formula	space group	system	functional	result
rhombohedral In$_3$Al$_2$AsSb$_4$	R3m	(10$\bar{1}$0) in-plane biaxial strain of +2%, no out-of-plane cell relaxation	SevenNet-0 (machine-learned potential)	strain energy per atom 7.469 meV atom⁻¹; mean in-plane stress σ$_∥$ (positive = tensile) 1.752 GPa
rhombohedral InGa$_3$AlSb$_5$	R3m	-1% equibiaxial strain in (0001)	DFT (PBEsol)	strain energy per atom 2.043 meV atom⁻¹; mean in-plane stress σ$_∥$ (positive = tensile) -1.113 GPa
rhombohedral Rb$_4$SeTe	R$\bar{3}$m	-3.6% equibiaxial strain in (11$\bar{2}$0)	DFT (PBEsol)	strain energy per atom 8.833 meV atom⁻¹; mean in-plane stress σ$_∥$ (positive = tensile) -0.888 GPa
Ag2CdI4	I-42m	-2.4% biaxial strain in the (100) plane	DFT (PBEsol)	strain energy per atom 2.339 meV atom⁻¹; mean in-plane stress σ$_∥$ (positive = tensile) -0.453 GPa
orthorhombic Cu$_2$HgGeS$_2$Te$_2$	Fmm2	(010) in-plane biaxial strain of +1.6%, no out-of-plane cell relaxation	PET-OMat-S (machine-learned potential)	strain energy per atom 4.482 meV atom⁻¹; mean in-plane stress σ$_∥$ (positive = tensile) 1.747 GPa
rhombohedral Ca$_2$SSe	R$\bar{3}$m	ε_[0001] = -0.75%, uniaxial	DFT-LDA	strain energy per atom 0.321 meV atom⁻¹; tension-positive uniaxial stress -0.608 GPa
tetragonal CuIn$_3$Sb$_2$Te$_2$	P$\bar{4}$m2	uniaxial [100] strain of -3%, laterally clamped	DFT (PBEsol)	strain energy per atom 7.121 meV atom⁻¹; tension-positive uniaxial stress -2.465 GPa
tetragonal YCuMnGe$_2$	I$\bar{4}$m2	ε_[110] = +0.75%, uniaxial	MACE-MPA-0 (machine-learned potential)	strain energy per atom 0.386 meV atom⁻¹; tension-positive uniaxial stress 0.937 GPa
CaSr3S4	P4/mmm	+1.5% biaxial strain in the (100) plane	r²SCAN+D3(BJ)-ATM	strain energy per atom 4.126 meV atom⁻¹; mean in-plane stress σ$_∥$ (positive = tensile) 1.649 GPa
tetragonal MgZn$_2$SSe$_2$	I$\bar{4}$m2	+3% equibiaxial strain in (100)	BEEF-vdW	strain energy per atom 13.16 meV atom⁻¹; mean in-plane stress σ$_∥$ (positive = tensile) 2.947 GPa
orthorhombic Y$_2$GeO$_5$	Cmc2$_1$	-1% equibiaxial strain in (001)	DFT (r2SCAN)	strain energy per atom 2.104 meV atom⁻¹; mean in-plane stress σ$_∥$ (positive = tensile) -2.561 GPa
tetragonal TiGeO$_4$	I$\bar{4}$m2	+1.2% equibiaxial strain in (001)	rev-vdW-DF2	strain energy per atom 2.612 meV atom⁻¹; mean in-plane stress σ$_∥$ (positive = tensile) 3.022 GPa